crystal	case	theory	remark	O 1s BE shift (initial state only) vs. mean O BE of the defect-free film [eV]	initial-state O 1s core-level binding energy shift relative to the same atom in the defect-free structure [eV]
amorphous InGaZnO4 of low density (4.75 g/cm³)	O atom (bonded to 2 In and 1 Ga; 3.32 Å from the defect) at interstitial H (charge -1; as H on metal; nearest metals Zn at 1.7 Å, In at 1.9 Å, In at 3.4 Å, Zn at 3.5 Å and Ga at 3.5 Å)	DFT-r2SCAN	not checked against measurements; a learned potential made the glass; usually not the lowest form at this charge; includes a lasting rearrangement of the glass; without the cell's charged background, about 0.2 eV higher per unit of positive charge; with the core hole its sign may differ	-0.39	-0.03